| compound | symmetry | case | functional | substitutional energy [eV] |
|---|---|---|---|---|
| Ti2NiB2 | #127 | Fe_Ni center, on 1 of 8 sublattice sites | r²SCAN | 0.28 |
| Ta2MoSi2 | #127 | Ge_Si center, on 1 of 12 sublattice sites | PET-MAD-S 1.6 (machine-learned potential) | 0.80 |